Calculated properties

a-SiO2 (4.1 Si-CH3/nm²), etch step (*O)2Si(CH3)2 + HF(g) + NH3(g) → (*O)2SiF(CH3) + CH4(g) + NH3(g) (HF replacing CH3, with NH3 as the proton's relay), Si center, neighbors before reaction O (1.64 Å), O (1.65 Å), C (1.84 Å) and C (1.85 Å), scission of the 1.84 Å bond, 1.45 nm² cell / transition-state theory on rev-vdW-DF2//r2SCAN+rVV10 (remark: r2SCAN+rVV10 missed its lab check on barriers; a higher saddle may lie on the way; may include the release of crowding strain; one patch of a glass that a learned potential made; one site of one small amorphous model) / log10 of the rate constant of crossing the barrier in s⁻¹ (from the adsorbed state, 25 °C): -13.3 / log10 of the rate constant of crossing the barrier in s⁻¹ (from the adsorbed state, 250 °C): -2.7